Calculated properties

| Compound | Case | Method | Remark | c-axis longitudinal speed of sound under open-circuit conditions [km/s] |
|---|---|---|---|---|
| wurtzite AlN with Ti on 4.17% of the cation sites and C on 4.17% of the anion sites | stress-free, one quasi-random Al46Ti2C2N46 cell | r2SCAN+rVV10 | - | 10.86 |
| wz-GaN:Mg,Sn with 4.17% Mg and 4.17% Sn as percentages of all cation sites | unstressed, disorder represented by a single Ga44Mg2Sn2N48 quasirandom cell | r2SCAN+rVV10 | not checked against measurements | 8.02 |